DFT results

[HSE06] B2AsSb (P-4m2), shear strain of +4.5% between the [100] and [001] directions: calculated smallest direct gap = 1.381 eV, elastic strain energy = 12.90 meV per atom, shear stress τ = 5.858 GPa
[r²SCAN] zinc-blende SiGe (F-43m): calculated smallest direct gap = 2.138 eV
[evGW0@r2SCAN] FeSi2 (iron silicide) (P4_2/mnm), fixed FeGe2 cell: calculated smallest direct gap = 1.001 eV [lab value: unstrained FeSi2 (β, Cmce): smallest direct gap 0.84 eV (298 K, optical measurements)]
[DD-r2SCANH] GaAl2As3 (P31m), on the lattice of GaAl2P3: calculated smallest direct gap = 2.623 eV
[HSE06] InGa2BP4 (R3m), (0001) in-plane biaxial strain of +1%: calculated smallest direct gap = 0.820 eV, elastic strain energy = 2.226 meV per atom, mean in-plane stress σ∥ (positive = tensile) = 1.812 GPa
[HSE06] ordered Ga0.5Al0.5N (P4/nmm), (001) plane strained biaxially by +1.6%, remaining dimensions unchanged: calculated smallest direct gap = 3.255 eV
[HSE06] BaSnSeTe (Pmm2): calculated smallest direct gap = 1.032 eV
[CAM-B3LYP] Rb4AuI3 (rubidium gold iodide) (Cmmm), under 6 GPa pressure: calculated smallest direct gap = 6.686 eV
[r2SCANh] ordered Mg0.25Hg0.75Te0.25Se0.75 (Cm): calculated smallest direct gap = 0.740 eV
[HSE06+D3] GaBNAs (P-6m2): calculated smallest direct gap = 0.696 eV
[DD-PBE0] RbCdBiI6 (rubidium cadmium bismuth iodide) (P312): calculated smallest direct gap = 4.253 eV
[r2SCAN+SOC] ordered ZnGe0.5Si0.5P2 (I-42m): calculated smallest direct gap = 0.856 eV